Computed values

With AM05, we obtain for a Co atom occupying a Nb lattice site (Co_Nb) in tetragonal perovskite potassium metaniobate (16.7% Co-doped) a net spin moment of the cell of 1.96 μB and a largest spin moment on one atom of 1.048 μB.
With LDA (VWN), we obtain for a Na atom occupying a Eu lattice site (Na_Eu) in EuHBr (europium hydride bromide) (P4/nmm) (25% Na-doped) a net spin moment of the cell of 20 μB and a largest spin moment on one atom of 6.616 μB.
Calculations on a Fe atom occupying a Pb lattice site (Fe_Pb) in alpha-plumbic oxide (Pbcn) (6.25% Fe-doped) with DFT-PBEsol (remark: doubtful: the moment doesn't fit the electron count, so bands are partly filled on this k-mesh) yield a net spin moment of the cell of 2.972 μB and a largest spin moment on one atom of 2.029 μB.
Calculations on a neutral missing Sc atom (Va_Sc) (site 2 of 2) in VTiSc2O6 (R3) (40-atom host supercell) with mTASK (remark: not the ground state) yield a net spin moment of the cell of 9 μB and a largest spin moment on one atom of 2.187 μB.
Calculations on a Cu atom occupying a W lattice site (Cu_W) in scheelite-type strontium tungsten oxide (substituted fraction x = 1/8) with DFT-PBEsol yield a net spin moment of the cell of 5 μB and a largest spin moment on one atom of 1.122 μB.
Calculations on a Cu atom occupying a Zr lattice site (Cu_Zr) in ZrGeO4 (zirconium orthogermanate) (C2/c) (substituted fraction x = 1/4) with DFT (LDA) (remark: doubtful: the moment doesn't fit the electron count, so bands are partly filled on this k-mesh) yield a net spin moment of the cell of 2.684 μB and a largest spin moment on one atom of 0.757 μB.
Calculations on a Rb atom occupying a Ba lattice site (Rb_Ba) in La2BaS4 (I-42d) (substituted fraction x = 1/4) with WC (remark: doubtful) yield a net spin moment of the cell of 0.385 μB and a largest spin moment on one atom of 0.036 μB.
With PBE0, we obtain for a N atom occupying a C lattice site (N_C) (site 6 of 7) in Ti2Si5C7 (R3m) (3.57% N-doped) (remark: doubtful) a net spin moment of the cell of 1 μB.
With DFT (r2SCAN), we obtain for an As atom occupying a Se lattice site (As_Se) in GaKSe2 (C2/c) (substituted fraction x = 1/16) a net spin moment of the cell of 1 μB and a largest spin moment on one atom of 0.419 μB.
With r²SCAN+rVV10, we obtain for Mn substituting for Sn in SnSb2Te4 (R-3m) (1 in 4) a net spin moment of the cell of 5 μB and a largest spin moment on one atom of 4.529 μB.
With DFT (LDA), we obtain for neutral antisite Sb on the Sc sublattice (Sb_Sc) in CrSc2SbO8 (Cmmm) (24-atom host supercell) a net spin moment of the cell of 4 μB and a largest spin moment on one atom of 1.966 μB.
With hybrid DFT (HSE06), we obtain for Te substituting for I in La2GeI2 (R-3m) (7.14% Te) a net spin moment of the cell of 1 μB and a largest spin moment on one atom of 0.061 μB.
With SOGGA, we obtain for Bi substituting for Ge in Zr2TiGeO8 (P2) (1 in 4) a net spin moment of the cell of 0.999 μB and a largest spin moment on one atom of 0.193 μB.
With r²SCAN+rVV10, we obtain for a Pt atom occupying a Ge lattice site (Pt_Ge) in GeBi2Te4 (R-3m) (substituted fraction x = 1/4) a net spin moment of the cell of 2 μB and a largest spin moment on one atom of 0.592 μB.
Calculations on a Fe atom occupying a Zn lattice site (Fe_Zn) in ZnBa2O3 (C2/c) (substituted fraction x = 1/4) with TM yield a net spin moment of the cell of 3.996 μB and a largest spin moment on one atom of 3.334 μB.
Calculations on an Au atom occupying a vanadium lattice site (Au_V) in scheelite-type yttrium vanadate (I4_1/a) (substituted fraction x = 1/4) with DFT-PBEsol yield a net spin moment of the cell of 2 μB and a largest spin moment on one atom of 0.458 μB.
With rMGGAC, we obtain for a Fe atom occupying a Ga lattice site (Fe_Ga) in chalcopyrite silver selenogallate (I-42d) (25% Fe-doped) a net spin moment of the cell of 5 μB and a largest spin moment on one atom of 3.816 μB.
Calculations on a neutral missing Sc atom (V_Sc) (site 2 of 2) in ordered Sc0.375In0.375Ga0.25N (P2/m) (32-atom host supercell) with DFT-PBEsol (remark: doubtful: the moment doesn't fit the electron count, so bands are partly filled on this k-mesh) yield a net spin moment of the cell of 0.603 μB and a largest spin moment on one atom of 0.058 μB.
Calculations on an In atom occupying a Mo lattice site (In_Mo) in MoMgF6 (P-31c) (substituted fraction x = 1/6) with r²SCAN+rVV10 yield a net spin moment of the cell of 9 μB and a largest spin moment on one atom of 1.204 μB.
With DFT (r2SCAN), we obtain for a neutral missing S atom (V_S) in ordered BeHgS0.5Te1.5 (Pmm2) (32-atom host supercell) a net spin moment of the cell of 0.000 μB and a largest spin moment on one atom of 0.000 μB.
With DFT-PBEsol, we obtain for a Ta atom occupying a Te lattice site (Ta_Te) (3-fold site) in Ga2Te5 (digallium pentatelluride) (I4/m) (substituted fraction x = 1/20) (remark: doubtful: the moment doesn't fit the electron count, so bands are partly filled on this k-mesh) a net spin moment of the cell of 0.850 μB and a largest spin moment on one atom of 0.327 μB.
With DD-r²SCANH, we obtain for Ni substituting for Cu in CuAu-ordered CuAlSe2 (P-4m2) (1 in 8) a net spin moment of the cell of 1 μB and a largest spin moment on one atom of 0.869 μB.
Calculations on Bi substituting for Sn in Ba3HfSn2O9 (P-3m1) (16.7% Bi) with DFT (r2SCAN) yield a net spin moment of the cell of 0.926 μB and a largest spin moment on one atom of 0.159 μB.
Calculations on an As atom occupying an O lattice site (As_O) (site 2 of 3) in Ruddlesden–Popper Ti2Sr3O7 (substituted fraction x = 1/14) with DFT-PBEsol yield a net spin moment of the cell of 1.002 μB and a largest spin moment on one atom of 0.357 μB.